DFT results

We ran rVV10 on monoclinic C7H5As (Pc) and found that its directionally averaged hole effective mass (harmonic mean) is 1.534 mₑ, its Hill-averaged shear modulus GH is 3.18 GPa, its Young's modulus (Voigt–Reuss–Hill average) is 8.53 GPa and its polycrystalline Poisson's ratio ν (Hill average) is 0.343.
We ran DFT (PBEsol) on rhombohedral CsInS2 (R-3m) (remark: without LO-TO splitting) and found that its top zone-centre optical mode is 277 cm-1.
When monoclinic InAl3N3Sb (Cm) is calculated with DFT-LDA, the theoretical VBM–CBM gap is 0.0 eV.
We ran DFT (r2SCAN) on Nb6C5N (P-31m) (-1.5% biaxial strain in the (0001) plane, other dimensions held) and found that its electronic density of states near the Fermi level (within about 0.4 eV) is 0.404 states/eV per atom, its energy relative to the unstrained structure is 12.57 meV per atom and its mean in-plane stress σ∥ (positive = tensile) is -11.91 GPa.
We ran hybrid DFT (HSE06) on tetragonal Pb4SnS3Se2 (I4/mmm) (+1% uniaxial deformation along [110]) and found that its theoretical smallest valence-to-conduction band gap at the same k-point is 0.517 eV, its energy relative to the unstrained structure is 1.001 meV per atom and its uniaxial stress (tension positive) is 1.204 GPa.
When cubic CaO2 (Pa-3) is calculated with TM (remark: doubtful), the electron effective mass is 5.39 mₑ.
When NaYSSe (R3m) is calculated with DFT (PBEsol), the median energy of optical transitions is 5.557 eV, the directionally averaged hole effective mass (harmonic mean) is 0.498 mₑ, the Hill-averaged shear modulus GH is 29.07 GPa, the Young's modulus (Voigt–Reuss–Hill average) is 71.78 GPa and the c11 is 101.1 GPa.
When tetragonal ZnAl2HfN4 (I-42m) is calculated with PET-MAD-S 1.6 (machine-learned potential) (remark: without LO-TO splitting), the top zone-centre optical mode is 743 cm-1.
When orthorhombic Mo3Pt5 (Pmm2) (+3.6% strain along [100], no Poisson relaxation) is calculated with PET-OMat-S (machine-learned potential), the energy relative to the unstrained structure is 19.34 meV per atom and the uniaxial stress (tension positive) is 10.83 GPa.
When monoclinic Mn4PAs3 (Pm) (+3.6% strain along [001], no Poisson relaxation) is calculated with DFT (r2SCAN), the electronic density of states near the Fermi level (within about 0.2 eV) is 0.620 states/eV per atom, the spin polarisation in the vicinity of the Fermi level is -20.15 % and the highest spin moment of any atom is 2.624 μB.
When BaPtZnGa2 (I-4m2) is calculated with hybrid DFT (HSE06), the theoretical VBM–CBM gap is 0.0 eV.
We ran MS-PBEl on cubic Cr11Si5 (Pm-3m) (remark: doubtful) and found that its magnetization M is 0.6 μ_B/atom.